Computed values

compound; space group; theory; result
AlMnNi2; I4/mmm; r2SCAN; "resistivity times mean free path along worst axis 11.3 ×10⁻¹⁶ Ω m²; spin polarisation of current 63 %"
La4PNS2; P2/m; r2SCAN; resistivity times mean free path along worst axis 27.6 ×10⁻¹⁶ Ω m²